Calculated properties

DFT (r2SCAN) predicts that a substitutional Al impurity at the Ga site (AlGa) in tetragonal Au1 Ga2 Zr1 in P4/mmm, No. 123 (1 in 16) has a unit-cell edge length a of 4.191 Å, a c lattice constant of 3.976 Å, a mean dopant-site bond length (CN = 12) of 2.897 Å and a relative change in volume per atom of 0.001 %.

DFT (r2SCAN) predicts that tetragonal As4 Be1 Cd1 Sn2 in I-42m, No. 121 (remark: doubtful: the gap is so narrow that the bands may be inverted) has an electron band mass of 0.03 m₀.